Computed values

formula; space group; functional; shear modulus [GPa]; Young's modulus [GPa]; Poisson ratio; density [g/cm³]; hydrostatic bulk modulus [GPa]; universal anisotropy index
C7H13FeNO9; P-1, No. 2; r²SCAN+U+rVV10; 12.4; 32.0; 0.30; 1.95; 21.8; 3.7